Computed values

Q: What does PBE give for trigonal CdZnSSe in #156?
A: The lattice constant a is 4.085 angstrom, the c-axis lattice parameter is 6.820 angstrom, the density is 4.867 g/cm^3, the mean nearest-neighbor separation is 2.482 angstrom, the d_min(Zn–first shell) is 2.453 angstrom and the longest center-to-vertex distance in the Zn coordination polyhedron is 2.474 angstrom.